Crystal	Space group	System	Functional	Density of states within about 0.2 eV of the Fermi energy [states/eV per atom]
SrZn2Ge2	P-3m1	in the unit cell of SrSn2Ge2	HSE06 hybrid DFT	0.459
Ru5Ge	P-3m1	in the unit cell of Fe5Ge	r2SCAN meta-GGA	0.912
HfZnBi	I4/mmm	-	r2SCAN+D3(BJ)+SOC	0.455
Mg2YSnN	P4/mmm	-	DFT-LDA	0.104